## monoclinic HfO2, O vacancy defect next to an O vacancy defect, charge -1, spin 1/2, on the O site with 4 Hf at a mean 2.20 Å and the O site with 4 Hf at a mean 2.20 Å, about Ci symmetry, nucleus: Hf with 7 O at 2.04 to 2.24 Å, 4.05 Å from the atom with the most spin, mean of 2 alike
r2SCAN on HSE06 geometries results
remark: hardly checked against measurements for such a metal; the orbital term is left out, and may be large; the isotropic part lacks core polarization
Hf-177 isotropic HFCC: 4.63 MHz
axial part (A∥ − A_iso)/2 of the ¹⁷⁷Hf hyperfine tensor: -0.11 MHz